Computed values

compound, space group, system, method, density of electronic states g(E) within roughly 0.2 eV on either side of the Fermi level [states/eV per atom], energy relative to the unstrained structure [meV atom⁻¹], σ_uniaxial (tensile > 0) [GPa]
orthorhombic Mo2IrAg2Pt3, "Pmm2, no. 25", -2% uniaxial strain along [001], PBEsol, 0.901, 4.988, -5.495